First-principles data

Calculations on La on Hf's site next to interstitial H in monoclinic HfO2 [P21/c] (net spin 1 μB at charge -1 and 0 μB at charge -2, in a metastable form at charge -1) with HSE (remark: one charge is never the lowest (negative U); the host also self-traps holes; such values missed their lab check) yield a PL band width W(0 K) for hole capture by the -2 state of 0.48 eV. Calculations on an In atom (neighbours O at 2.06, 2.07, 2.15, 2.21 and 2.38 Å; nearest metal In at 3.19 Å; 2.61 Å from the defect) at an O vacancy (charge +2; the missing O was bonded to 3 In and 1 Ga; nearest metals Ga at 2.1 Å, In at 2.2 Å, In at 2.6 Å, In at 2.6 Å and Ga at 3.3 Å) in amorphous indium gallium oxide with an atomic In:Ga ratio of 2:1 with LAK on r2SCAN geometries (remark: such values missed their lab check, which had only other elements; a learned potential made the glass) yield a nuclear quadrupole interaction constant C_Q(¹¹⁵In) of 361 MHz and an EFG tensor asymmetry of 0.31. Calculations on the tetragonal MoSi2(110) surface (Mo/Si-terminated) containing one Ge-on-Si point defect at a depth of 4.5 Å with r2SCAN+rVV10 on rescaled rev-vdW-DF2 geometries (remark: the same calculation in rev-vdW-DF2 missed its lab check on pure metals) yield an E_f(Ge_Si) with respect to solid Ge and Si of 0.65 eV. With r2SCAN+rVV10, we obtain for wurtzite-structure AlN with 33.3% of its cation sites occupied by Er (stress-free, one quasi-random Al32Er16N48 cell) an average AIM (Bader) charge of Al of 2.48 e, an average AIM (Bader) charge of Er of 1.89 e and an average AIM (Bader) charge of N of -2.29 e. With harmonic transition-state theory on rev-vdW-DF2, we obtain for the reaction SiH3OC(CH3)(CHC(CH3)(O))* → acac* + SiH3* on Co/Si-terminated CoSi2(110) (acac: acetylacetonate) (remark: this method missed its lab check on barriers; a lower, chelated state may have been missed; it probably has a faster way to split) a log10 k_fwd (s⁻¹) at 200 °C of 3.1, a log10 k_fwd (s⁻¹) at 300 °C of 4.7 and a log10 k_fwd (s⁻¹) at 400 °C of 5.8. With rev-vdW-DF2//PBE0-D3(BJ), we obtain for the gas-phase reaction AlH2(iPr-amd) → AlH2 + iPr-amd (iPr-amd: N,N'-diisopropylacetamidinate) (remark: not checked against measurements) a ΔHr(T = 298 K) of 478.1 kJ/mol. Calculations on the BiCl2 + Cl⁺ + 2e⁻ channel in the electron ionization of gas-phase BiCl3 with CCSD(T)//ωB97X-D3(BJ) (remark: not checked against measurements) yield a minimum energy thermochemically required for the reaction at 0 K of 15.94 eV. Calculations on Pbca-phase ZrO2:Ge (Ge on 3.12% of cation sites) containing uncompensated vacancies on 1.56% of O sites (stress-free, one quasi-random Zr31GeO63 cell) with r²SCAN (remark: not checked against measurements) yield a shortest cell edge in the pseudocubic setting of 5.041 Å, a second-longest pseudocubic lattice parameter of 5.112 Å and a length of the longest pseudocubic cell edge of 5.278 Å. With HSE, we obtain for an oxygen divacancy (VO–VO) in beta-gallium(III) oxide (on the O site with 3 Ga neighbours at a mean 1.91 Å and the O site with 3 Ga neighbours at a mean 1.87 Å, net spin 0 μB at charge +2 and 1 μB at charge +1) (remark: one charge is never the lowest (negative U); such values missed their lab check) an E(q = +2, Req of q = +1) − E(q = +2, Req of q = +2) of 1.29 eV, a Huang–Rhys factor on the q = +2 potential energy surface, starting from the q = +1 structure of 60, an energy of the effective phonon mode at charge +2, 1D configuration coordinate for the +2/+1 transition of 18 meV and an energy of the effective phonon mode at charge +1, 1D configuration coordinate for the +2/+1 transition of 19 meV. Calculations on interstitial H near the interface of pseudomorphic Si on Si0.75Ge0.25(001) (8.2 Å into the Si0.75Ge0.25 from interface 1, bonded to 2 Si at charge +1, bonded to 1 Si at charge -1) with HSE (remark: one site in one model; shallow levels aren't counted) yield an equilibrium charge state with EF = E_VBM of Si0.75Ge0.25 of 1 e and a stable charge q at the Si0.75Ge0.25 conduction-band edge Fermi level position of -1 e. Calculations on O2 as a molecular interstitial in an amorphous oxide with cation composition Ga:Zn = 2:1 (charge -2, as a peroxide ion, with O bonded to Ga at 1.92 Å, and O bonded to Zn at 2.00 Å, Ga at 2.05 Å) with r²SCAN (remark: a learned potential made the glass) yield an O–O bond distance of 1.476 Å, a maximum harmonic wavenumber ν̃_max of the defect atoms, host held fixed of 882 cm^-1 and a mean Bader charge on those oxygen atoms of -0.71 e. With ωB97M-V/SMD//B3LYP-D4 with no outer waters, we obtain for the reaction [Zn(H2O)6]²⁺ + C3H6NO3⁻ ⇌ [Zn(C3H6NO3)(H2O)4]⁺ + 2 H2O in aqueous solution (ligand, in any protonation state: L-serinate) (remark: this method missed its lab check; the method's mean absolute error on like measurements is 8.1 log units) a log K for binding at 25 °C of 12.0 and a standard-state reaction Gibbs free energy (25 °C) of -68.6 kJ/mol.